According to hybrid DFT (HSE06), the (010) Sr3Pd2Sn3 surface [C2/m] (11.7 Å film) has a calculated bandgap of 0.0 eV.